Calculated properties

Formula & Symmetry & Case & Theory & Formation energy with respect to competing phases (PBEsol) [meV atom⁻¹] \\
\hline
Ca$_2$YSe & P4/nmm, No. 129 & compare: mixture & PBEsol against the same mixture relaxed again & 109 \\
Ca2Si3S & R-3m & compare: mixture & PBEsol against the same mixture relaxed again & 26 \\